DFT results

ordered PtSe1.5Te0.5 in No. 11, 2D form, 3 layers by rVV10 => D(E) averaged from about 0.2 eV below to about 0.2 eV above EF 0.298 states/eV per atom